the loss of one I atom from adsorbed SiHI3 to the Co/Si-terminated CoSi2(110) surface, leaving SiHI2* and I* was studied in harmonic transition-state theory on r²SCAN+rVV10//rev-vdW-DF2 (remark: the same calculation in rev-vdW-DF2 missed its lab check on barriers; an earlier saddle may be higher; it probably has a faster way to split; no saddle, and the path may rise further), where its log10 of the forward rate constant in s⁻¹ (200 °C) equals 10.5, its log10 of the forward rate constant in s⁻¹ (300 °C) equals 10.9, its log10 of the forward rate constant in s⁻¹ (400 °C) equals 11.1, its log10 of the backward rate constant in s⁻¹ (300 °C, per site at unit coverages) equals -3.2 and its log10 of the reaction probability per collision from the gas (300 °C) equals 0.0.
dissociation of adsorbed CO2 into CO* and O* on Al-terminated NiAl(100) was studied in harmonic transition-state theory on RPBE//rev-vdW-DF2, where its log10 of the forward rate constant in s⁻¹ (200 °C) equals 6.5, its log10 of the forward rate constant in s⁻¹ (300 °C) equals 7.7, its log10 of the forward rate constant in s⁻¹ (400 °C) equals 8.5, its log10 of the backward rate constant in s⁻¹ (300 °C, per site at unit coverages) equals 2.4 and its log10 of the reaction probability per collision from the gas (300 °C) equals 0.0.
the reaction Ti(CH3)2Cp2* + H* → Ti(CH3)Cp2* + CH4* on Si/Ti-terminated C54-TiSi2(131) (axes a < b < c) was studied in harmonic transition-state theory on optB88-vdW//rev-vdW-DF2 (remark: the same calculation in rev-vdW-DF2 missed its lab check on barriers; only an estimate, as no saddle converged), where its log10 of the forward rate constant in s⁻¹ (200 °C, per site at unit coverages) equals 4.0, its log10 of the forward rate constant in s⁻¹ (300 °C, per site at unit coverages) equals 5.9 and its log10 of the forward rate constant in s⁻¹ (400 °C, per site at unit coverages) equals 7.2.
Within harmonic transition-state theory on RPBE//rev-vdW-DF2, the reaction Ru(Me-amd)2(CO)2* → Ru(Me-amd)(CO)2* + Me-amd* on Ru(10-15) precovered with 10.6 B per nm² (1.69 nm² cell, Me-amd: N,N'-dimethylacetamidinate) (remark: the surface itself rearranges; a bond is so stretched that an adsorbate may be little more than its pieces; the search may have missed a lower arrangement of the layer; only an estimate, as no saddle converged; may be too fast, as any rise to the separated fragments isn't counted) is found to have a log10 of the forward rate constant in s⁻¹ (200 °C) of 11.5, a log10 of the forward rate constant in s⁻¹ (300 °C) of 11.6 and a log10 of the forward rate constant in s⁻¹ (400 °C) of 11.7.
Within harmonic transition-state theory on optB88-vdW//rev-vdW-DF2, CH3N(CH2)CH3* → CH3N(CH)CH3* + H* over the clean Al-terminated D023-ZrAl3(110) surface (remark: the same calculation in rev-vdW-DF2 missed its lab check on barriers) is found to have a log10 of the forward rate constant in s⁻¹ (200 °C) of -0.4, a log10 of the forward rate constant in s⁻¹ (300 °C) of 2.0, a log10 of the forward rate constant in s⁻¹ (400 °C) of 3.6 and a log10 of the backward rate constant in s⁻¹ (300 °C, per site at unit coverages) of 7.8.
Within harmonic transition-state theory on RPBE//rev-vdW-DF2, the reaction Ir(EtCp)(chd)* → Ir(cyclo[CH2CHCHCHCHCH])(EtCp)* + H* on Ir(100) (chd: 1,3-cyclohexadiene) (remark: an adsorbed state has a lower form, perhaps behind a barrier) is found to have a log10 of the forward rate constant in s⁻¹ (200 °C) of 6.3, a log10 of the forward rate constant in s⁻¹ (300 °C) of 7.4 and a log10 of the forward rate constant in s⁻¹ (400 °C) of 8.2.
Within harmonic transition-state theory on rev-vdW-DF2, the reaction Al(CH3)2F* → Al(CH3)F* + CH3* on Al/Ru-terminated RuAl(110) (remark: this method missed its lab check on barriers) is found to have a log10 of the forward rate constant in s⁻¹ (200 °C) of 12.4, a log10 of the forward rate constant in s⁻¹ (300 °C) of 12.4, a log10 of the forward rate constant in s⁻¹ (400 °C) of 12.4, a log10 of the backward rate constant in s⁻¹ (300 °C, per site at unit coverages) of 10.8 and a log10 of the reaction probability per collision from the gas (300 °C) of 0.0.
the reaction CO* → C* + O* on Mo(110) precovered with 2.3 acac per nm² (1.75 nm² cell, acac: acetylacetonate) was studied in harmonic transition-state theory on RPBE//rev-vdW-DF2 (remark: the layer has a lower arrangement that the search missed), where its log10 of the forward rate constant in s⁻¹ (200 °C) equals 0.9, its log10 of the forward rate constant in s⁻¹ (300 °C) equals 2.8, its log10 of the forward rate constant in s⁻¹ (400 °C) equals 4.2 and its log10 of the backward rate constant in s⁻¹ (300 °C, per site at unit coverages) equals -8.3.
Within harmonic transition-state theory on RPBE//rev-vdW-DF2, the reaction SiH2I2* → SiH2I* + I* on Si-terminated NiSi2(111) precovered with 5.2 CH2CHCH2 per nm² (1.15 nm² cell) (remark: the surface itself rearranges; the layer has a lower arrangement that the search missed; the barrier may be too high, as the path starts above the reactants' lowest state; the layer rearranges into a higher form than its reference, and a lower one may exist; the search may have missed a lower arrangement of the layer; only an estimate, as no saddle converged; the reactant is unbound in this method, so this means little) is found to have a log10 of the forward rate constant in s⁻¹ (200 °C) of -16.1, a log10 of the forward rate constant in s⁻¹ (300 °C) of -11.1 and a log10 of the forward rate constant in s⁻¹ (400 °C) of -7.6.
Within harmonic transition-state theory on RPBE//rev-vdW-DF2, the reaction Rh(MeCp)(chd)* + O* → Rh(chd)* + cyclo[C(CH3)(O)CHCHCHCH]* on Rh(111) precovered with 7.6 O per nm² (1.57 nm² cell, chd: 1,3-cyclohexadiene) (remark: includes a transfer of charge that depends on the cell, and is probably overstated; the layer has a lower arrangement that the search missed; the barrier may be too high, as the path starts above the reactants' lowest state; the layer rearranges into a higher form than its reference, and a lower one may exist; the search may have missed a lower arrangement of the layer; the path may rise further; only an estimate, as no saddle converged; may be too fast, as any rise to the separated fragments isn't counted) is found to have a log10 of the forward rate constant in s⁻¹ (200 °C, per site at unit coverages) of -23.8, a log10 of the forward rate constant in s⁻¹ (300 °C, per site at unit coverages) of -17.6 and a log10 of the forward rate constant in s⁻¹ (400 °C, per site at unit coverages) of -13.3.
Within harmonic transition-state theory on RPBE//rev-vdW-DF2, dissociation of adsorbed SiH2Br2 into SiH2Br* and Br* on Si-terminated Mo5Si3(110) (remark: it probably has a faster way to split) is found to have a log10 of the forward rate constant in s⁻¹ (200 °C) of 4.9, a log10 of the forward rate constant in s⁻¹ (300 °C) of 6.3, a log10 of the forward rate constant in s⁻¹ (400 °C) of 7.2, a log10 of the backward rate constant in s⁻¹ (300 °C, per site at unit coverages) of -1.9 and a log10 of the reaction probability per collision from the gas (300 °C) of -6.5.
the reaction AlH(acac)* → Al(acac)* + H* on Al/Cu-terminated θ-CuAl2(101) (acac: acetylacetonate) was studied in harmonic transition-state theory on optB88-vdW//rev-vdW-DF2 (remark: the same calculation in rev-vdW-DF2 missed its lab check on barriers), where its log10 of the forward rate constant in s⁻¹ (200 °C) equals 5.8, its log10 of the forward rate constant in s⁻¹ (300 °C) equals 7.5, its log10 of the forward rate constant in s⁻¹ (400 °C) equals 8.6 and its log10 of the backward rate constant in s⁻¹ (300 °C, per site at unit coverages) equals 11.0.
the reaction Si(CH3)3(OCH(CH2N(CH3)2)(CH3))* → Si(CH3)2(OCH(CH2N(CH3)2)(CH3))* + CH3* on Cu(111) was studied in harmonic transition-state theory on rev-vdW-DF2 (remark: this method missed its lab check on barriers), where its log10 of the forward rate constant in s⁻¹ (200 °C) equals -7.4, its log10 of the forward rate constant in s⁻¹ (300 °C) equals -4.2, its log10 of the forward rate constant in s⁻¹ (400 °C) equals -2.0, its log10 of the backward rate constant in s⁻¹ (300 °C, per site at unit coverages) equals -0.2 and its log10 of the reaction probability per collision from the gas (300 °C) equals -15.1.
the transfer of one hydrogen atom from SiH3Cl* to the surface, leaving SiH2Cl*, on Ni/Si-terminated NiSi(111) at an initial coverage of 7.8 Ni* per nm² (1.16 nm² cell) was studied in harmonic transition-state theory on optB88-vdW//rev-vdW-DF2 (remark: the same calculation in rev-vdW-DF2 missed its lab check on clean surfaces' barriers; an adsorbed state may be short-lived; it may split as it lands; the saddle is mainly another motion than the bond's breaking), where its log10 of the forward rate constant in s⁻¹ (200 °C) equals 13.0, its log10 of the forward rate constant in s⁻¹ (300 °C) equals 13.1 and its log10 of the forward rate constant in s⁻¹ (400 °C) equals 13.1.
the reaction SiH3CH3* → SiH2CH3* + H* on Si-terminated PtSi(011) (axes b < a < c) precovered with 4.4 PF3 per nm² (1.58 nm² cell) was studied in harmonic transition-state theory on r²SCAN+rVV10//rev-vdW-DF2 (remark: the same calculation in rev-vdW-DF2 missed its lab check on clean surfaces' barriers; the layer rearranges into a lower form than its reference; the layer has a lower arrangement that the search missed; counts from the reactant's rearranged layer; the search may have missed a lower arrangement of the layer), where its log10 of the forward rate constant in s⁻¹ (200 °C) equals 6.3, its log10 of the forward rate constant in s⁻¹ (300 °C) equals 7.1 and its log10 of the forward rate constant in s⁻¹ (400 °C) equals 7.6.
the reaction TiF4* + H* → TiF3* + HF* on Al-terminated γ-TiAl(110) precovered with 8.8 H per nm² (1.37 nm² cell) was studied in harmonic transition-state theory on r²SCAN+rVV10//rev-vdW-DF2 (remark: the same calculation in rev-vdW-DF2 missed its lab check on clean surfaces' barriers; the energy of spin polarization is rev-vdW-DF2's; a lower path, on which other bonds change too, may exist; only an estimate, as no saddle converged; the slab's lower magnetic state isn't used; may be too fast, as any rise to the separated fragments isn't counted), where its log10 of the forward rate constant in s⁻¹ (200 °C, per site at unit coverages) equals -12.4, its log10 of the forward rate constant in s⁻¹ (300 °C, per site at unit coverages) equals -7.8 and its log10 of the forward rate constant in s⁻¹ (400 °C, per site at unit coverages) equals -4.6.
Within harmonic transition-state theory on optB88-vdW//rev-vdW-DF2, the reaction Hf(HCl)(NH2)Cl2* → Hf(NH2)Cl2* + HCl* on Hf/N-terminated HfN(100) (remark: the same calculation in rev-vdW-DF2 missed its lab check on barriers; freeing the products takes more than this barrier; a reactant or product has no intact minimum; further bonds break past the saddle) is found to have a log10 of the forward rate constant in s⁻¹ (200 °C) of 9.7, a log10 of the forward rate constant in s⁻¹ (300 °C) of 10.2 and a log10 of the forward rate constant in s⁻¹ (400 °C) of 10.5.
Within harmonic transition-state theory on rev-vdW-DF2, the reaction Al(CH3)* → Al* + CH3* on Al/Cu-terminated η2-CuAl(001) (axes b < c < a) (remark: this method missed its lab check on barriers) is found to have a log10 of the forward rate constant in s⁻¹ (200 °C) of 7.7, a log10 of the forward rate constant in s⁻¹ (300 °C) of 8.5, a log10 of the forward rate constant in s⁻¹ (400 °C) of 9.0 and a log10 of the backward rate constant in s⁻¹ (300 °C, per site at unit coverages) of 7.8.
Within harmonic transition-state theory on optB88-vdW//rev-vdW-DF2, CH* -> C* + H* on Al-terminated Ni2Al3(10-11) (remark: the same calculation in rev-vdW-DF2 missed its lab check on barriers) is found to have a log10 of the forward rate constant in s⁻¹ (200 °C) of -6.1, a log10 of the forward rate constant in s⁻¹ (300 °C) of -2.7, a log10 of the forward rate constant in s⁻¹ (400 °C) of -0.3 and a log10 of the backward rate constant in s⁻¹ (300 °C, per site at unit coverages) of 0.7.
the reaction Co(cyclo[C(CHCH3)CHCHCHCH])* → Co* + cyclo[C(CHCH3)CHCHCHCH]* on Co(0001) was studied in harmonic transition-state theory on RPBE//rev-vdW-DF2 (remark: an adsorbate's ring lies on the surface, and has nearly left its metal), where its log10 of the forward rate constant in s⁻¹ (200 °C) equals 8.7, its log10 of the forward rate constant in s⁻¹ (300 °C) equals 9.3 and its log10 of the forward rate constant in s⁻¹ (400 °C) equals 9.8.
Within harmonic transition-state theory on rev-vdW-DF2, the reaction SiFN(CH3)2* → SiN(CH3)2* + F* on Si/Ti-terminated Ti5Si3(0001) (remark: this method missed its lab check on barriers; the program warned about an electronic state; the barrier may be too low, as DFT didn't follow the whole path) is found to have a log10 of the forward rate constant in s⁻¹ (200 °C) of 9.9, a log10 of the forward rate constant in s⁻¹ (300 °C) of 10.4, a log10 of the forward rate constant in s⁻¹ (400 °C) of 10.8 and a log10 of the backward rate constant in s⁻¹ (300 °C, per site at unit coverages) of 3.7.
Within harmonic transition-state theory on RPBE//rev-vdW-DF2, (CH3)2NNH2* dissociation into N(CH3)2* and NH2* on Pt(111) (remark: no saddle was found on the path) is found to have a log10 of the forward rate constant in s⁻¹ (200 °C) of 6.9, a log10 of the forward rate constant in s⁻¹ (300 °C) of 8.3, a log10 of the forward rate constant in s⁻¹ (400 °C) of 9.3, a log10 of the backward rate constant in s⁻¹ (300 °C, per site at unit coverages) of 8.9 and a log10 of the reaction probability per collision from the gas (300 °C) of -4.2.
the reaction SiHCl3* → SiCl3* + H* on Co/Si-terminated CoSi(100) precovered with 1.3 iPr-amd per nm² (1.56 nm² cell, iPr-amd: N,N'-diisopropylacetamidinate) was studied in harmonic transition-state theory on optB88-vdW//rev-vdW-DF2 (remark: the same calculation in rev-vdW-DF2 missed its lab check on clean surfaces' barriers; may be too fast, as any rise to the separated fragments isn't counted), where its log10 of the forward rate constant in s⁻¹ (200 °C) equals 7.9, its log10 of the forward rate constant in s⁻¹ (300 °C) equals 8.8 and its log10 of the forward rate constant in s⁻¹ (400 °C) equals 9.4.
Within harmonic transition-state theory on optB88-vdW//rev-vdW-DF2, the reaction H2* + Cl* → HCl* + H* on Si-terminated MnP-type RhSi(011) (axes b < a < c) precovered with 8.8 Cl per nm² (1.58 nm² cell) (remark: the same calculation in rev-vdW-DF2 missed its lab check on clean surfaces' barriers) is found to have a log10 of the forward rate constant in s⁻¹ (200 °C, per site at unit coverages) of 6.3, a log10 of the forward rate constant in s⁻¹ (300 °C, per site at unit coverages) of 7.5, a log10 of the forward rate constant in s⁻¹ (400 °C, per site at unit coverages) of 8.3 and a log10 of the backward rate constant in s⁻¹ (300 °C, per site at unit coverages) of 7.6.